Task: estimate the HSE06 result for a (001)-oriented CaV₂O₆ surface [C2/c] (11.1 Å film).
Answer: E_vac − E_CBM 3.71 eV

Q: What does PBEsol give for a (101)-oriented Tl₂SeBr₆ surface [I4/m] (17.7 Å film)?
A: The E_vac − E_CBM is 4.79 eV.

Task: estimate the r2SCAN result for a (001)-oriented perovskite CaTiO₃ surface [Pnma] (5.3 Å film).
Answer: E_vac − E_CBM 2.83 eV

Q: What does HSEsol give for a (010)-oriented SrTa₂O₆ surface [C2/m] (5.8 Å film)?
A: The E_vac − E_CBM is 2.07 eV.

Task: estimate the HSE06 result for a (110)-oriented Rb₂TeO₂F₄ surface [C2/m] (10.4 Å film).
Answer: E_vac − E_CBM 1.67 eV

Task: estimate the mBEEF result for a (100)-oriented SrIn₂I₄ surface [C2/m] (18.2 Å film).
Answer: E_vac − E_CBM 3.27 eV

Task: estimate the r²SCAN+rVV10 result for a (100)-oriented Sr₂Ca₂SbBiO surface [I4mm] (4.8 Å film).
Answer: E_vac − E_CBM 2.43 eV

Q: What does r2SCAN give for a (110)-oriented Li₂O surface [P4₂/mnm] (12.1 Å film)?
A: The E_vac − E_CBM is 0.77 eV.

Q: What does LDA give for a (010)-oriented ordered InCl₀.₆I₀.₄ surface [C2/m] (4.8 Å film)?
A: The E_vac − E_CBM is 2.61 eV.

Task: estimate the TM result for a sheet of Li2PdI6.
Answer: E_vac − E_CBM 5.30 eV

Task: estimate the HSE06 result for a (10-10)-oriented MgCd₃Zn₂S₆ surface [P31m] (17.9 Å film).
Answer: E_vac − E_CBM 3.75 eV

Task: estimate the r2SCAN result for a (110)-oriented antifluorite Li₂S surface (4.0 Å film).
Answer: E_vac − E_CBM 1.48 eV

Task: estimate the SG4 result for a (001)-oriented orthorhombic CsMnO₄ surface [Pnma] (7.9 Å film).
Answer: E_vac − E_CBM 4.65 eV

Q: What does r²SCAN+D3(BJ) give for a nanosheet of Na₂UI₆ [R-3] (1 layer)?
A: The E_vac − E_CBM is 5.22 eV.

Q: What does HSE06 give for a (100)-oriented Ca₃HfZr₂N₆ surface [C2/m] (7.0 Å film)?
A: The E_vac − E_CBM is 1.95 eV.

Q: What does LDA give for a nanosheet of Hf₂TiS₅Se [Cm] (3 layers)?
A: The E_vac − E_CBM is 5.79 eV.